Calculated properties

Formula & Space group & System & Theory & Work function [eV] \\
\hline
(0001)-oriented Ti4Hg2SiC2 surface & No. 194 & - & r2SCAN & 4.50 \\
(211)-oriented Ti2FePd surface & No. 225 & - & r2SCAN & 3.77 \\
W3NiB3 & Cmcm & (113) surface, no spin & r2SCAN & 4.95 \\
(110)-oriented Hf2ReCo surface & No. 225 & - & r2SCAN & 4.43 \\
(021)-oriented Lu3Pd surface & No. 62 & - & r2SCAN+rVV10 & 3.46 \\
(101)-oriented ordered CuIn0.75Ga1.25 surface & No. 127 & - & PBEsol & 4.19 \\
LaCuSb2 & P4/nmm & (111) surface & PBEsol & 3.77 \\
(110)-oriented BeSiB2 surface & No. 141 & - & r2SCAN & 4.14 \\